RPBE predicts that SnGe5N8 in Pm (remark: doubtful: it includes the strain energy of another functional's geometry) has an energy of mixing ΔE_mix (reference states: Sn3N4 and Ge3N4, both in space group P63/m) of 33.67 meV/atom.